the reaction Ir(CH2CHCHCH2)(Cp)* → Ir(CH2CHCHCH2)* + (Cp)* on Ir(111) precovered with 5.6 NH per nm² (lateral cell area: 1.61 nm²) was studied in RPBE//rev-vdW-DF2 (remark: the layer has a lower arrangement that the search missed; counts from the reactant's rearranged layer; the top may be too high, as its layer is in a higher form than the reactant's; the search may have missed a lower arrangement of the layer; DFT didn't follow the whole path; it binds differently on the clean surface; the clean surface's value is doubtful), where its change in apparent activation energy relative to the clean surface, both measured from the gas phase equals 1.70 eV.
Within PBEsol on rescaled r²SCAN geometries, P interstitial migration in CoSi2 (cobalt disilicide) (space group Fm-3m) (at the energy minimum P displaces one Co atom and sits on its lattice site) (remark: not checked against measurements; reaching this path from the most stable site may cost more) is found to have a 3D migration energy barrier E_m without zero-point correction of 2.63 eV and a 3D diffusion barrier with r2SCAN zero-point correction of 2.63 eV.
a Ga dangling bond (backed by three N) with added NH2 near the interface of Al2SiO5 on GaN(0001) (d = 0.8 Å into GaN, interface 1: Ga-polar GaN(0001)/Al2SiO5) was studied in HISS (remark: one site in one model; a lower structure may be missing; the passivant also bonds to other atoms; its depth differs with its charge; the same calculation in HSE06 missed its lab check), where its E_t − E_v (+2/0), GaN equals 1.16 eV.
The etch step CF4(g) → CF2 (on 1 O) + 2 F (each on 1 Al), with the surface's O-Al formed, and O-Al parted (CF4 breaking its C-F bond) on clean α-Al2O3(0001) (A = 1.37 nm² per surface cell) was studied in r²SCAN+rVV10 (remark: not checked against measurements), where its adsorption energy before reaction (negative if bound) equals -0.45 eV and its reaction energy from the separated reactants to the product equals -2.52 eV.